First-principles data

1. Si0.5Ge0.5(100)-(2×1), with one H on each dimer atom, etch step (*Ge)(*Si)GeF2 + HF(g) → (*Si)GeF3 + *GeH (HF breaking the Ge-Ge back bond; once the site has reacted with 1 HF), at the Ge that starts bonded to F at 1.75, F at 1.77, Si at 2.39 and Ge at 2.43 Å, whose 2.43 Å bond breaks, 1.22 nm² cell: r²SCAN+rVV10 (remark: one random arrangement of the alloy) Ge-F distance at the transition state (a bond that the reaction forms) 1.94 Å, Ge-H distance at the transition state (a bond that the reaction forms) 1.78 Å, fluorine–hydrogen separation in the transition state for the bond that breaks 1.20 Å, scissile Ge–Ge bond length in the transition-state geometry 3.02 Å, lower limit on the imaginary-mode frequency νi at the saddle point 837 cm⁻¹